## VSi$_{2}$ in P6$_{2}$22, V_Si–Br complex, Br next to 5 V and 9 Si
r2SCAN meta-GGA results
shortest Br-V interatomic distance: 2.48 Å
shortest Br-Si interatomic distance: 2.65 Å
Br offset from the closest perfect-lattice Si position (a vacancy): 0.04 Å